Compound	Space group	Theory	Remark	Magnetic moment [μ_B/atom]	expt.
TiNa2F5	P21/c, monoclinic	r2SCAN meta-GGA	the magnetic order is undecided	0.1	-
TiHf16Zn15O48	P1, triclinic	r2SCAN meta-GGA	the magnetic order is undecided	0.0	-
FeSi17N24	Pm	r2SCAN meta-GGA	-	0.0	-
PdWTi2	Fm-3m, cubic	DFT (PBEsol)	-	0.0	-
Mn4As3	C2/m, monoclinic	r2SCAN meta-GGA	the magnetic order is undecided	0.6	-
V3TaC	Pnma, orthorhombic	DFT (PBEsol)	-	0.0	-
Ta2InS4	Imm2, orthorhombic	r2SCAN+rVV10	-	0.0	-
WMn7Li16Te8O48	P1, triclinic	r2SCAN+U	-	0.3	-
BiAlB2O6	R-3, rhombohedral	r2SCAN+rVV10	-	0.0	-
Ba2As	P-3m1	r2SCAN meta-GGA	-	0.0	-
CuBa2Ge2O7	P-421m, tetragonal	r2SCAN meta-GGA	-	0.0	-
AlFeTb	Amm2, orthorhombic	r2SCAN meta-GGA	4f moments left out	0.2	AlFeTb (MgZn2 type, P63/mmc): saturation moment per atom = 2.15 μB
MgBi2Te4	R-3m, rhombohedral	vdW-DF-cx	-	0.0	-
ScLuN2	R-3m, rhombohedral	PBE0	-	0.0	-
LiPtGa2	Fm-3m	r2SCAN meta-GGA	-	0.0	-
InRu2Pa	Fm-3m, cubic	r2SCAN meta-GGA	-	0.0	-